Calculated properties

Compound	Space group	System	Method	Remark	Result
monoclinic FrAgF5	C2/m	+2% biaxial strain parallel to (010), zero out-of-plane strain	DFT (r2SCAN)	-	lowest optical phonon at the zone centre (negative if imaginary) 39.75 cm⁻¹
AlGa3Te6	P1	-	DFT (r2SCAN)	-	volume 32.4 Å³/atom
Mg2ZnO3	Immm	-0.8% uniaxial strain along [001]	rigid-ion Morse (force field)	-	volume 9.3 Å³/atom
AgCdSn	I4mm	-	PBEsol+SOC	doubtful	mean Fermi velocity 10.59 10⁵ m/s
orthorhombic Mn2InP2	Cmmm	fixed Mn2InB2 cell	hybrid DFT (HSE06)	-	calculated band gap 0.00 eV
V10NiPt	P-1	-	hybrid DFT (HSE06)	doubtful: the cell and its end members may not have kept one structure	energy of mixing from V5Pt and V5Ni in the C2/m structure -1.810 meV/atom
orthorhombic CaCdSi	Cmcm	-	DFT (r2SCAN)	-	lattice constant a 4.484 Å; lattice constant b 7.759 Å; lattice constant c 8.107 Å; density 4.252 g/cm³; mean distance to the nearest neighbour 2.820 Å; mean distance from Cd to its 3 nearest neighbours 2.588 Å
monoclinic Ca2Ge4AsP3	Pm	+4.5% shear, axes [010] and [001]	rVV10	without LO-TO splitting	highest zone-center phonon 296 cm-1